Task: estimate the r2SCAN result for Ca$_2$Ge$_4$O$_9$ (#2).
Answer: net moment 0.00 μB per atom

Q: What does r2SCAN give for Ba$_3$HfSn$_2$O$_9$ (#123)?
A: The net moment is 0.00 μB per atom.

Task: estimate the r2SCAN result for CaGaAlGe (#164).
Answer: net moment 0.00 μB per atom

Task: estimate the r2SCAN result for Y$_3$InAs$_3$ (#129).
Answer: net moment 0.00 μB per atom